Crystal & Space group & System & Functional & Remark & Result \\
\hline
Cd5Te4Se & P3m1 & positive charge carriers (holes) & r²SCAN with spin–orbit coupling & The undoped crystal's own electrons and holes change the coefficient by 10 μV/K or more up to 10¹⁹ per cm³ at 900 K, and the second set's often at heavier doping and lower temperature too. Those values hang on the gap, and on giving electrons and holes the same relaxation time. r2SCAN usually makes a gap too narrow. HSE06 gives these bands a gap of 0.89 eV & highest power factor over relaxation time (300 K) 2.9 ×10¹⁰ W/(m K² s); highest power factor over relaxation time (600 K) 9.4 ×10¹⁰ W/(m K² s); highest power factor over relaxation time (900 K) 18 ×10¹⁰ W/(m K² s) \\
WMoSe4 & P-3m1 & negative charge carriers (e⁻) & r²SCAN with spin–orbit coupling & The undoped crystal's own electrons and holes change the coefficient by 10 μV/K or more up to 10¹⁸ per cm³ at 900 K, and the second set's often at heavier doping and lower temperature too. Those values hang on the gap, and on giving electrons and holes the same relaxation time. r2SCAN usually makes a gap too narrow. HSE06 gives these bands a gap of 1.31 eV & highest power factor over relaxation time (300 K) 16 ×10¹⁰ W/(m K² s); highest power factor over relaxation time (600 K) 37 ×10¹⁰ W/(m K² s); highest power factor over relaxation time (900 K) 55 ×10¹⁰ W/(m K² s) \\
Cs2Pd3S4 & Fmmm & positive charge carriers (holes) & HSE06 with spin–orbit coupling & - & highest power factor over relaxation time (300 K) 12 ×10¹⁰ W/(m K² s); highest power factor over relaxation time (600 K) 14 ×10¹⁰ W/(m K² s); highest power factor over relaxation time (900 K) 13 ×10¹⁰ W/(m K² s) \\
MoS2 & P6_3/mmc & positive charge carriers (holes) & HSE06 with spin–orbit coupling & - & highest power factor over relaxation time (600 K) 19 ×10¹⁰ W/(m K² s) \\